{"formula": "W-Rh compound WRh₃", "sg": "P6₃/mmc", "xc": "HSE06", "remark": "doubtful: it includes the strain energy of another functional's geometry", "formation energy [eV/atom]": -0.35}
{"formula": "Cu3Au-type Cu₃Pt", "case": "Co_Pt defect, 1-in-8 replacement", "xc": "PBEsol+DMFT", "largest lasting moment of a d shell in the paramagnet [μB]": 1.701, "largest instantaneous moment of a d shell [μB]": 1.868}
{"formula": "strontium palladium phosphide SrPd₃P", "sg": "Pm", "case": "Se_P defect, 1-in-6 replacement", "xc": "PBEsol", "density of states within about 0.4 eV of the Fermi level [states/eV per atom]": 0.351}
{"formula": "VMoO5", "sg": "P4/n", "case": "W substituting for Mo, 1 in 4", "xc": "PBEsol", "remark": "doubtful", "substitution energy [eV]": -0.51}